According to r2SCAN+rVV10, single Mn atom on freestanding pristine monolayer 1T-PtSe2 (at the highest point of the minimum-energy path through the sheet) (remark: the spin state depends on the k-mesh) has an atomic moment of manganese by Hirshfeld analysis of 3.93 μB and a N↑ − N↓ of 3 μB.
According to r2SCAN+rVV10, one Mn atom on free-standing monolayer 1T-HfSe2 with one Se vacancy in the upper face (at the transition state for passing through) (remark: the spin state depends on the k-mesh) has an atomic moment of manganese by Hirshfeld analysis of 4.15 μB and a N↑ − N↓ of 3 μB.